{"formula": "trigonal Ge2PtS2Te", "sg": "P3m1, trigonal", "xc": "DFT (r2SCAN)", "lowest zone-center optical phonon frequency (negative if imaginary) [cm⁻¹]": -58.61}
{"formula": "orthorhombic ordered Ta0.25Nb0.75Mo", "sg": "Pmmm, orthorhombic", "case": "+1.6% [010] uniaxial strain, lateral dimensions fixed", "xc": "DFT (PBEsol)", "lowest zone-center optical phonon frequency (negative if imaginary) [cm⁻¹]": 94.39}
{"formula": "tetragonal ordered TaTiGe0.5Si0.5", "sg": "P4mm, tetragonal", "xc": "DFT (r2SCAN)", "lowest zone-center optical phonon frequency (negative if imaginary) [cm⁻¹]": 76.64}
{"formula": "rhombohedral Ga5Al2P3Sb4", "sg": "R3m, rhombohedral", "case": "+3% (0001) biaxial strain", "xc": "DFT (r2SCAN)", "lowest zone-center optical phonon frequency (negative if imaginary) [cm⁻¹]": 31.71}
{"formula": "monoclinic In4BAs2PSb2", "sg": "Cm, monoclinic", "case": "-2.4% (001) biaxial strain", "xc": "DFT (PBEsol)", "lowest zone-center optical phonon frequency (negative if imaginary) [cm⁻¹]": 19.84}
{"formula": "tetragonal AuAlS2", "sg": "I4/mcm, tetragonal", "case": "constrained to the InAlS2 lattice", "xc": "DFT (r2SCAN)", "lowest zone-center optical phonon frequency (negative if imaginary) [cm⁻¹]": -161.0}
{"formula": "Ga3AlBP5", "sg": "R3m", "case": "-2.25% uniaxial strain along [11-20]", "xc": "hybrid DFT (HSE06)", "lowest zone-center optical phonon frequency (negative if imaginary) [cm⁻¹]": 63.78}
{"formula": "tetragonal Na2AsH", "sg": "I4mm, tetragonal", "xc": "DFT (PBEsol)", "remark": "doubtful: two programs disagree under PBEsol", "lowest zone-center optical phonon frequency (negative if imaginary) [cm⁻¹]": 123.8}
{"formula": "YInO3", "sg": "Pnma", "xc": "DFT (PBEsol)", "lowest zone-center optical phonon frequency (negative if imaginary) [cm⁻¹]": 28.87, "average high-frequency dielectric constant": 4.664, "long-wavelength index of refraction (isotropic average)": 2.160}
{"formula": "orthorhombic Pd4Si", "sg": "Cmmm, orthorhombic", "xc": "hybrid DFT (HSE06)", "lowest zone-center optical phonon frequency (negative if imaginary) [cm⁻¹]": 90.34}
{"formula": "cubic Ti2WNi", "sg": "Fm-3m, cubic", "case": "uniaxial strain ∥ [001]: +1.5%", "xc": "DFT (r2SCAN)", "lowest zone-center optical phonon frequency (negative if imaginary) [cm⁻¹]": 186.2}
{"formula": "cubic calcium ferrate(IV) (CaFeO3)", "sg": "Pm-3m, cubic", "case": "constrained to the BaFeO3 lattice", "xc": "hybrid DFT (HSE06)", "lowest zone-center optical phonon frequency (negative if imaginary) [cm⁻¹]": -103.9}